Computed values

Sn₂In₆Ca in P-3m1; r2SCAN meta-GGA; number of electrons in occupied 5s states per In atom: 1.3; occupied In 5s band centre relative to EF: -4.70 eV; number of electrons in occupied 5p states per In atom: 1.8; occupied In 5p band centre relative to EF: -3.53 eV; number of electrons in occupied 5s states per Sn atom: 1.5; occupied Sn 5s band centre relative to EF: -6.93 eV
Mo₅Ge₃ in I4/mcm; r2SCAN meta-GGA; number of electrons in occupied 4d states per Mo atom: 5.3; occupied Mo 4d band centre relative to EF: -2.99 eV; number of electrons in occupied 4s states per Ge atom: 1.2; occupied Ge 4s band centre relative to EF: -10.25 eV; number of electrons in occupied 4p states per Ge atom: 2.8; occupied Ge 4p band centre relative to EF: -4.57 eV
In₂SbAs in P-4m2; r²SCAN+rVV10; number of electrons in occupied 5s states per In atom: 1.1; occupied In 5s band centre relative to EF: -5.93 eV; number of electrons in occupied 5p states per In atom: 1.8; number of electrons in occupied 5s states per Sb atom: 1.5; occupied Sb 5s band centre relative to EF: -9.26 eV; number of electrons in occupied 5p states per Sb atom: 3.6
K2Ge(IO3)6 in R-3; r2SCAN meta-GGA; number of electrons in occupied 5p states per I atom: 2.2; centroid of the occupied I 5p PDOS (E_VBM = 0): -5.01 eV; number of electrons in occupied 2p states per O atom: 4.9; centroid of the occupied O 2p PDOS (E_VBM = 0): -2.28 eV
Bi₂AlLiFr₂ in Ibam; r²SCAN+rVV10; number of electrons in occupied 3p states per Al atom: 1.9; number of electrons in occupied 6s states per Bi atom: 1.7; centroid of the occupied Bi 6s PDOS (E_VBM = 0): -10.23 eV; number of electrons in occupied 6p states per Bi atom: 4.2; centroid of the occupied Bi 6p PDOS (E_VBM = 0): -1.49 eV
Al₃AuRhNiZr₃ in P-6; r2SCAN meta-GGA; number of electrons in occupied 4d states per Zr atom: 3.0; occupied Zr 4d band centre relative to EF: -2.52 eV; number of electrons in occupied 3d states per Ni atom: 8.9; occupied Ni 3d band centre relative to EF: -2.41 eV; number of electrons in occupied 4d states per Rh atom: 8.2; occupied Rh 4d band centre relative to EF: -3.35 eV
SrAg10Al2 in Fmmm; r2SCAN meta-GGA; number of electrons in occupied 4d states per Ag atom: 9.8; occupied Ag 4d band centre relative to EF: -5.07 eV; number of electrons in occupied 3p states per Al atom: 2.7; occupied Al 3p band centre relative to EF: -3.54 eV
CmIrH₆ in R-3m; r2SCAN meta-GGA; number of electrons in occupied 1s states per H atom: 1.1; centroid of the occupied H 1s PDOS (E_VBM = 0): -3.83 eV
Ga₂AgPd₂Y in P-3m1; r2SCAN meta-GGA; number of electrons in occupied 4d states per Y atom: 1.9; occupied Y 4d band centre relative to EF: -2.51 eV; number of electrons in occupied 4d states per Pd atom: 9.3; occupied Pd 4d band centre relative to EF: -3.43 eV; number of electrons in occupied 4d states per Ag atom: 9.7; occupied Ag 4d band centre relative to EF: -5.26 eV
C9H10Br2N2O3 in P-1; r²SCAN+rVV10; number of electrons in occupied 2p states per N atom: 3.3; centroid of the occupied N 2p PDOS (E_VBM = 0): -5.67 eV; number of electrons in occupied 4p states per Br atom: 5.0; centroid of the occupied Br 4p PDOS (E_VBM = 0): -2.99 eV
CaMg2Rh in Cmcm; r2SCAN meta-GGA; number of electrons in occupied 4d states per Rh atom: 9.1; occupied Rh 4d band centre relative to EF: -1.95 eV
Ni₂CaP₂ in I4/mmm; r2SCAN meta-GGA; number of electrons in occupied 3d states per Ni atom: 8.9; occupied Ni 3d band centre relative to EF: -2.33 eV; number of electrons in occupied 3p states per P atom: 4.0; occupied P 3p band centre relative to EF: -4.80 eV
oxygen difluoride (OF₂) in Pnma; r²SCAN+rVV10; number of electrons in occupied 2p states per O atom: 3.6; centroid of the occupied O 2p PDOS (E_VBM = 0): -4.86 eV; number of electrons in occupied 2p states per F atom: 4.9; centroid of the occupied F 2p PDOS (E_VBM = 0): -4.55 eV
ZrFeIr4Zn2 in P4/mmm; r2SCAN meta-GGA; number of electrons in occupied 3d states per Zn atom: 10; occupied Zn 3d band centre relative to EF: -7.08 eV
Fe₂MnGe₂ in Pmma; r2SCAN meta-GGA; number of electrons in occupied 3d states per Mn atom: 5.7; occupied Mn 3d band centre relative to EF: -2.69 eV; number of electrons in occupied 3d states per Fe atom: 6.8; occupied Fe 3d band centre relative to EF: -2.82 eV; number of electrons in occupied 4s states per Ge atom: 1.5; occupied Ge 4s band centre relative to EF: -9.29 eV
CsRbSr2Bi2 in P4mm; r²SCAN+rVV10; number of electrons in occupied 6p states per Bi atom: 4.8; centroid of the occupied Bi 6p PDOS (E_VBM = 0): -0.53 eV